{"compound": "CoSi2(111) terminating in a Si-Co-Si sandwich layer, without adsorbates", "system": "reaction C4H9S* → C4H8 + SH* at a full inhibitor layer of butanethiol (bound by BuSH → C4H9S* + H*; 3.6 per nm²), 1.10 nm² supercell", "method": "rev-vdW-DF2//r2SCAN+rVV10", "remark": "r2SCAN+rVV10 missed its lab check on layers' densities and losses", "reaction energy to the adsorbed products [eV]": 0.35, "reaction energy including product desorption [eV]": 1.32, "byproduct desorption energy, E_des [eV]": 0.97}
{"compound": "non-crystalline Al2O3 with an areal fluorine density of 7.2 atoms nm⁻²", "system": "reaction Hf(MeCp)2Me(OMe) → Hf(MeCp)2(OMe)* + Me* (Hf(MeCp)2Me(OMe) = methoxo(methyl)bis(methylcyclopentadienyl)hafnium), 2.22 nm² supercell", "method": "r2SCAN+rVV10", "remark": "not checked against measurements; a structure isn't fully relaxed; one patch of a glass that a learned potential made; the slab has a lower form", "E(adsorbed products) − E(separated reactants) [eV]": -1.34}
{"compound": "adsorbate-free Ge(100) with p(2×2) dimer buckling", "system": "reaction PH2(tBu) → PH2* + tBu* (PH2(tBu) = (tert-butyl)phosphine), 1.28 nm² supercell", "method": "r2SCAN+rVV10", "remark": "not checked against measurements", "E(adsorbed products) − E(separated reactants) [eV]": -1.69}
{"compound": "amorphous MoO3 with 4.1 OH per nm² (a model of molybdenum's native oxide)", "system": "reaction O-H* + Ru(tmm)(CO)3 → O-Ru(CO)3(tmm·H)* (Ru(tmm)(CO)3 = tricarbonyl(trimethylenemethane)ruthenium) at a full inhibitor layer of bis(dimethylamino)dimethylsilane (bound by SiMe2(NMe2)2 + H* → SiC4H12N* + C2H7N; 2.0 per nm²), less one molecule per cell,, 1.46 nm² cell", "method": "r2SCAN+rVV10", "remark": "not checked against measurements; one patch of a glass that a learned potential made", "E(adsorbed products) − E(separated reactants) [eV]": -1.39}